| Compound | Symmetry | Case | Theory | Result |
|---|---|---|---|---|
| Hf2Si | I4/mcm | Zn substituting for Si, 1 in 8 | HSEsol | density of states within about 0.4 eV of the Fermi level 0.418 states/eV per atom |
| γ-O5Ti3 | C2/c | Bi atom occupying a Ti lattice site (site 1 of 2), substituted fraction x = 1/12 | BEEF-vdW | density of states within about 0.4 eV of the Fermi level 0.518 states/eV per atom |
| BaZnGa | P-6m2 | neutral Ga interstitial, 24-atom cell | DFT-PBEsol | density of states within about 0.4 eV of the Fermi level 0.760 states/eV per atom |
| Pd3SiSr | P4/nmm | neutral vacancy on the Pd sublattice (9-fold site), simulation box of 40 atoms | DFT (LDA) | density of states within about 0.4 eV of the Fermi level 0.427 states/eV per atom |
| CaCoIrSi2 | I-4m2 | - | DFT-HSE06 | density of states within about 0.4 eV of the Fermi level 0.245 states/eV per atom |
| LaPt5Sb | P-1 | neutral vacancy on the Sb sublattice, simulation box of 42 atoms | r²SCAN+rVV10 | density of states within about 0.4 eV of the Fermi level 0.569 states/eV per atom |
| ZrTiTe4 | P2/m | Fe substituting for Ti, 1 in 4 | rVV10 | density of states within about 0.4 eV of the Fermi level 0.551 states/eV per atom; spin polarisation near the Fermi level -12.22 %; net spin moment of the cell 1.453 μB; largest spin moment on one atom 1.793 μB |
| Ga2La2Zn | C2/m | neutral H interstitial, simulation box of 30 atoms | DFT-HSE06 | density of states within about 0.4 eV of the Fermi level 0.424 states/eV per atom |